DFT results

Formula & Symmetry & System & Theory & Remark & Result \\
\hline
Ca2AuSb (calcium gold antimonide) & Fm-3m, cubic & Ge incorporated on the Sb sublattice & HSE & - & (0/-) defect level above the top of the valence band 0.00 eV; (0/-) defect level below the bottom of the conduction band 0.36 eV \\
Sr2MgH6 (strontium magnesium hydride) & P-3m1, trigonal & H monovacancy & DD-RSH-CAM & - & (+/0) defect level above the top of the valence band 3.08 eV; (+/0) defect level below the bottom of the conduction band 1.48 eV; (0/-) defect level above the top of the valence band 3.64 eV; (0/-) defect level below the bottom of the conduction band 0.92 eV \\
SrAl2Sb2O7 & R32, rhombohedral & Te incorporated on the Sb sublattice & DD-RSH-CAM & - & (2-/3-) defect level above the top of the valence band 5.15 eV; (2-/3-) defect level below the bottom of the conduction band 0.53 eV \\
cubic antiperovskite Sr3BiN & - & H interstitial & HSE & - & (+/0) defect level above the top of the valence band 0.92 eV; (+/0) defect level below the bottom of the conduction band 0.00 eV \\
double perovskite Sr2ScTaO6 & P21/c, monoclinic & Ti incorporated on the Ta sublattice & r²SCAN with HSE06 band edges & further charges may be stable & (0/-) defect level above the top of the valence band 0.98 eV; (0/-) defect level below the bottom of the conduction band 4.12 eV; (-/2-) defect level above the top of the valence band 4.94 eV; (-/2-) defect level below the bottom of the conduction band 0.15 eV \\
ilmenite-type TiSnO3 & R-3, rhombohedral & In incorporated on the Sn sublattice & HSE & further charges may be stable & (0/-) defect level above the top of the valence band 0.27 eV; (0/-) defect level below the bottom of the conduction band 1.63 eV \\
Ca3AsN & Pnma & O on N's site & r²SCAN with HSE06 band edges & further charges may be stable & (+/0) defect level above the top of the valence band 1.69 eV; (+/0) defect level below the bottom of the conduction band 0.01 eV \\
AgCd2GaS4 & Pmn21 & In on Cd's site & DD-RSH-CAM & further charges may be stable & (+/0) defect level above the top of the valence band 2.79 eV; (+/0) defect level below the bottom of the conduction band 0.03 eV \\